the reaction CHCHCHCC* → CHCHCH* + C2* on Si-terminated hexagonal MoSi2(10-11) / r2SCAN+rVV10//rev-vdW-DF2 (remark: not checked against measurements) / ΔrE for separately adsorbed species 0.55 eV
regular Si-Si bond with added H near the interface of nitrided SiO2 on Si(001), 1.2 Å from interface 1 on the Si side / DFT-HSE06 (remark: one site in one model; the defect moves or rebonds away from this site; this method missed its lab check) / Fermi-contact term A_iso for Si-29, atom of highest spin density, q = 0 -127.5 MHz
gas-phase bond fission of C3F6 yielding CF3CCF2 + F, parent molecule: hexafluoropropene / B2GP-PLYP-D3(BJ)//ωB97X-D3(BJ) (remark: not checked against measurements) / bond dissociation energy at 0 K 5.05 eV
amorphous In-Zn-O with In:Zn = 5:1, O atom (bonded to 4 In; to 3 In without the defect; 2.52 Å from the defect) at interstitial H (charge -1; as H on metal; nearest metals In at 1.9 Å, In at 1.9 Å, In at 2.1 Å, In at 3.0 Å and In at 3.2 Å) / DFT-r2SCAN (remark: such values missed their lab check; a learned potential made the glass; usually not the lowest form at this charge) / ¹⁷O QCC (C_Q) 2.79 MHz / EFG tensor asymmetry 0.52
monoclinic HfO2 (space group P21/c), W on Hf's site, net spin 0 μB at charge +2 and 1 μB at charge +1 / HISS (remark: the host also self-traps holes; such values missed their lab check) / emission FWHM at 0 K for hole capture in charge state +1 0.55 eV
monoclinic (P21/c) HfO2 with Ba on 3.12% of the cation sites and compensating vacancies on 1.56% of the O sites, clamped to the polar phase's (111) plane at -2% biaxial strain, in its own lowest orientation, one quasi-random Hf31BaO63 cell / r2SCAN+rVV10 (remark: the monoclinic phase is strongly distorted) / average transverse effective charge Z*T of Ba 2.88 e / average transverse effective charge Z*T of Hf 5.15 e / average transverse effective charge Z*T of O -2.58 e
two-atom system of uncharged V and Sr in free space, most stable electronic state found / scalar-relativistic r2SCAN / highest occupied molecular orbital energy at a separation of 2 Å -3.35 eV / highest occupied molecular orbital energy at a separation of 2.2 Å -3.20 eV / highest occupied molecular orbital energy at a separation of 2.4 Å -2.91 eV / highest occupied molecular orbital energy at a separation of 2.6 Å -2.67 eV
silicon-I, complex of Ge on a lattice site and N on a lattice site, charge 0, C3v symmetry, local vibrational mode: the only one, 2-fold degenerate / DFT-r2SCAN / harmonic vibrational wavenumber 654 cm⁻¹ / harmonic wavenumber for a supercell of 64 lattice sites with single-k-point sampling 646 cm⁻¹ / harmonic vibrational frequency with the defect's ¹⁴N replaced by ¹⁵N 637 cm⁻¹
Ca2Pt2Cd (space group Immm, No. 71), r2SCAN-optimized geometry with lattice parameters a < b < c / LAK / ballistic-limit conductance per cross-sectional area, current crossing the (001) plane 0.361 ×10¹⁵ S/m² / ballistic-limit conductance per cross-sectional area, current crossing the (100) plane 0.564 ×10¹⁵ S/m² / ballistic-limit conductance per cross-sectional area, current crossing the (010) plane 0.537 ×10¹⁵ S/m² / ballistic-limit conductance per cross-sectional area, current crossing the (110) plane 0.569 ×10¹⁵ S/m² / ballistic-limit conductance per cross-sectional area, current crossing the (101) plane 0.560 ×10¹⁵ S/m² / ballistic-limit conductance per cross-sectional area, current crossing the (011) plane 0.500 ×10¹⁵ S/m²
an O vacancy in amorphous In-Zn oxide (In:Zn = 2:1), Fermi level at the conduction band minimum, against ½O2 / DFT-HSE06 (remark: a learned potential made the glass; not checked against measurements; some of its traps are shallow in r2SCAN, and may ionise in a larger cell) / standard deviation of the site-dependent formation energy for the charge state q = 0 0.42 eV
Mo30Si45N25 as a non-crystalline solid, simulated melt quench, clamped nuclei / PBEsol + Kubo-Greenwood (remark: the same calculation in r2SCAN missed its lab check on glasses; the true value may be far higher, owing to localization; such Si-rich glasses come out far too low; a learned potential made the glass) / residual dc resistivity 436 μΩ-cm
YNiIn (space group P-62m, No. 189), at the r2SCAN equilibrium geometry / r2SCAN+SOC / average Fermi velocity 4.11 ×10⁵ m/s
CO adsorbed on fluorinated rutile TiO2(110) with 5.2 terminal and 5.2 bridging F per nm², molecular adsorbate, areal density 0.87 nm⁻² / RPBE-D3//r2SCAN+rVV10 (remark: not checked against measurements; depends on the slab's thickness; the surface is metastable, as it has a lower form) / adsorption energy E_ads (negative = exothermic) -0.13 eV
hydrogen-terminated Ge(001)-2×1 surface, reaction H* + H* → H2(g) (recombinative desorption) at the two atoms of one dimer (Ge-H and Ge-H), A = 2.56 nm² per surface cell / transition-state theory on HSE06-D3(BJ)//r2SCAN+rVV10 (remark: r2SCAN+rVV10 missed its lab check on barriers) / base-10 logarithm of the barrier-crossing rate constant in s⁻¹ at 300 °C -4.8 / base-10 logarithm of the barrier-crossing rate constant in s⁻¹ at 400 °C -2.0 / base-10 logarithm of the barrier-crossing rate constant in s⁻¹ at 500 °C 0.0
single Sb atom on free-standing ML 1T-SnS2 with a top-bottom S vacancy pair at the shortest possible separation / rev-vdW-DF2 on r2SCAN+rVV10 geometries (remark: the same calculation in r2SCAN+rVV10 missed its lab check) / maximum binding energy over all sites, relative to the free atom (positive = bound) 2.49 eV / energy of the transition state for crossing the sheet, with the free atom as zero -0.54 eV / energy at the most stable site relative to an adatom on the pristine sheet -1.15 eV / ΔETS for passing through the sheet (ref. adatom on pristine sheet) 0.80 eV
gaseous CH2FCl, name: chlorofluoromethane / PBE0-D3(BJ)//ωB97X-D3(BJ) / first vertical ionization energy 11.58 eV / adiabatic ionization energy 11.33 eV